Compound	Symmetry	Method	Reflectivity at 450 nm [%]	Reflectivity at 550 nm [%]	Reflectivity at 633 nm [%]	Reflectivity at 650 nm [%]
tetragonal CaNiAlSi2 (calcium nickel aluminum silicide)	I-4m2, no. 119	r2SCAN	44	46	45	44
cubic PdCu4Sb (palladium copper antimonide)	F-43m, no. 216	r2SCAN	56	66	70	68